Computed values

the reactant complex of the gas-phase protolysis InCl2F + HF → InClF2 + HCl, singlet
functional: ωB97X-D3(BJ)
separation of the hydrogen and chlorine atoms between which the reaction forms a bond: 2.46 Å
H-Cl Mayer bond order (bond formed by the reaction): 0.06

complex between the products TiH<sub>3</sub>Cl and HCl of the gas-phase TiH<sub>2</sub>Cl<sub>2</sub> + H<sub>2</sub> protolysis, singlet
functional: ωB97X-D3(BJ)
separation of the hydrogen and chlorine atoms between which the reaction forms a bond: 1.29 Å
H-Cl Mayer bond order (bond formed by the reaction): 0.95

SnCl<sub>2</sub> + HI → SnClI + HCl TS (protolysis, gas phase), singlet path
functional: ωB97X-D3(BJ)
forming H–Cl bond length: 1.72 Å
MBO of the forming H–Cl bond: 0.30

pre-reactive complex for the protonolysis reaction W(CH<sub>3</sub>O)<sub>2</sub>Cl<sub>3</sub> + CH<sub>3</sub>OH → W(CH<sub>3</sub>O)<sub>3</sub>Cl<sub>2</sub> + HCl in the gas phase, doublet
functional: ωB97X-D3(BJ)
separation of the hydrogen and chlorine atoms between which the reaction forms a bond: 2.42 Å
H-Cl Mayer bond order (bond formed by the reaction): 0.06

Pt(CH<sub>3</sub>O)Cl(CO)<sub>2</sub> + CH<sub>3</sub>OH → Pt(CH<sub>3</sub>O)<sub>2</sub>(CO)<sub>2</sub> + HCl TS (protolysis, gas phase), singlet path, step 1 of 2
functional: ωB97X-D3(BJ)
separation of the hydrogen and chlorine atoms between which the reaction forms a bond: 1.88 Å
H-Cl Mayer bond order (bond formed by the reaction): 0.27

SnH<sub>3</sub>Cl + H<sub>2</sub> → SnH<sub>4</sub> + HCl TS (protolysis, gas phase), singlet path
functional: ωB97X-D3(BJ)
forming H–Cl bond length: 1.69 Å
MBO of the forming H–Cl bond: 0.33

product complex (PC) for the silylation RhCl3(g) + SiH2Cl2(g) → Rh(SiHCl2)Cl2(g) + HCl(g), singlet
functional: ωB97X-D3(BJ)
separation of the hydrogen and chlorine atoms between which the reaction forms a bond: 1.30 Å
H-Cl Mayer bond order (bond formed by the reaction): 0.90